{"compound": "hexagonal calcium zinc oxysulfide", "space_group": "P63mc", "system": "(10-10) surface plane, top layer a half-occupied layer of Zn2O2, then CaS, from the bulk band edges", "method": "HSE06 hybrid DFT", "valence band maximum below the vacuum level [eV]": 5.95}